{"compound": "Li2RuCdH6", "space_group": "Cm", "method": "r2SCAN meta-GGA", "electron effective mass m* [m0]": 0.89}
{"compound": "C2H9Ag2N2S3Sb", "space_group": "Pc", "method": "r2SCAN+rVV10", "band gap pressure coefficient [meV/GPa]": -5.8, "computed dE_g/d ln V [eV]": 0.15, "computed volume deformation potential of the minimum direct band gap [eV]": 1.32, "bulk modulus (K) [GPa]": 26.3}
{"compound": "TlCr3O8", "space_group": "C2/m", "method": "r2SCAN+U", "largest local spin moment inside an integration sphere [Bohr magnetons]": 2.30}
{"compound": "TiFe4Al3", "space_group": "P4/mmm", "method": "r2SCAN + SOC", "magnetocrystalline anisotropy energy per unit volume [MJ/m³]": 0.96, "magnetocrystalline anisotropy (MCA) [meV per magnetic atom]": 0.30}
{"compound": "Nb2FePdSn2", "space_group": "I-42d", "method": "r2SCAN meta-GGA", "in-plane (ab) hole effective mass [m0]": 1.1, "m_h* (∥ c) [m0]": 16}
{"compound": "CuSeO4", "space_group": "P2_1/m", "method": "r2SCAN meta-GGA", "electron density-of-states effective mass [m0]": 16, "CB effective density of states at 300 K [per cm³]": 1.5e+21, "energy separation to the next conduction band of the same spin [eV]": 0.00, "effective mass of a hole (m*_h) [m0]": 3.4, "hole DOS mass m_dh [m0]": 3.3, "hole effective density of states (Nv) at 300 K [per cm³]": 1.5e+20}
{"compound": "K2AgPbF6", "space_group": "P2_1/c", "method": "r2SCAN meta-GGA", "mean net atomic charge of K from Bader analysis [e]": 0.90, "mean net atomic charge of Ag from Bader analysis [e]": 1.00, "mean net atomic charge of Pb from Bader analysis [e]": 1.78, "mean net atomic charge of F from Bader analysis [e]": -0.76}
{"compound": "Ta2CrSi6", "space_group": "C222", "method": "r2SCAN meta-GGA", "electric field gradient (EFG) V_zz at tantalum nuclei [×10²¹ V/m²]": -7.95, "tantalum electric field gradient (EFG) asymmetry parameter": 0.40, "abs(C_Q) for Ta [MHz]": 609, "highest Ta NQR frequency [MHz]": 128, "electric field gradient (EFG) V_zz at chromium nuclei [×10²¹ V/m²]": 1.61, "chromium electric field gradient (EFG) asymmetry parameter": 0.08}
{"compound": "MgTa5Ru6", "space_group": "Immm", "method": "r2SCAN meta-GGA", "computed E_g (with SOC) [eV]": 0.00}
{"compound": "Ru5IrGa6", "space_group": "Immm", "method": "r2SCAN meta-GGA", "computed E_g (with SOC) [eV]": 0.00}
{"compound": "Fe4Ru8Ga3Ge", "space_group": "R-3m", "method": "r2SCAN meta-GGA", "B_0 [GPa]": 239}
{"compound": "WMoC2", "space_group": "Imm2", "method": "r2SCAN meta-GGA", "mean net atomic charge of W from Bader analysis [e]": 1.49, "mean net atomic charge of Mo from Bader analysis [e]": 1.31, "mean net atomic charge of C from Bader analysis [e]": -1.40}
{"compound": "Cu6GaGe", "space_group": "P-6m2", "method": "r2SCAN meta-GGA", "Bader volume averaged over Cu sites [Å³]": 11.7, "Bader volume averaged over Ga sites [Å³]": 13.0, "Bader volume averaged over Ge sites [Å³]": 14.8}
{"compound": "C14H14N2O5", "space_group": "P-1", "method": "HSE06 hybrid DFT", "computed E_gap [eV]": 3.4}
{"compound": "Rb3La2DySe6", "space_group": "C2/m", "method": "r2SCAN+rVV10", "electron effective mass m* [m0]": 0.61}
{"compound": "CaZrTi2O7", "space_group": "P-1", "method": "HSE06 hybrid DFT", "computed direct gap E_g^dir [eV]": 4.70, "computed E_g (with SOC) [eV]": 4.63}
{"compound": "TlHgO(PO4)", "space_group": "C2/c", "method": "r2SCAN meta-GGA", "mean net atomic charge of Tl from Bader analysis [e]": 1.77, "mean net atomic charge of Hg from Bader analysis [e]": 1.18, "mean net atomic charge of P from Bader analysis [e]": 3.84, "mean net atomic charge of O from Bader analysis [e]": -1.36}
{"compound": "Ba2Ga5Sn3", "space_group": "C2/c", "method": "r2SCAN meta-GGA", "Bader volume averaged over Ba sites [Å³]": 27.9, "Bader volume averaged over Ga sites [Å³]": 22.7, "Bader volume averaged over Sn sites [Å³]": 30.6}
{"compound": "La3Zn8In3", "space_group": "Immm", "method": "r2SCAN meta-GGA", "optical dielectric constant (real part, 633 nm)": -8.7, "imaginary permittivity ε″ at 633 nm": 22}
{"compound": "Pd2Ag2Ga7", "space_group": "C2/m", "method": "r2SCAN meta-GGA", "interband imaginary permittivity ε″ at 3 eV": 14, "interband imaginary permittivity ε″ at 5 eV": 5.8}
{"compound": "PdRhF6", "space_group": "R-3", "method": "r2SCAN meta-GGA", "largest local spin moment inside an integration sphere [Bohr magnetons]": 0.73}
{"compound": "Sr2CoWO6", "space_group": "P21/c", "method": "r2SCAN+U", "abs(C_Q) for Co [MHz]": 103, "highest Co NQR frequency [MHz]": 22.2, "electric field gradient (EFG) V_zz at tungsten nuclei [×10²¹ V/m²]": 1.44, "tungsten electric field gradient (EFG) asymmetry parameter": 0.57}
{"compound": "LuNiGa2", "space_group": "Cmcm", "method": "r2SCAN meta-GGA", "color coordinate L*": 79, "redness (a*)": 2, "CIELAB b*": 8, "C*_ab": 8}
{"compound": "CuCrZrS4", "space_group": "P2/m", "method": "r2SCAN meta-GGA", "B_0 [GPa]": 73}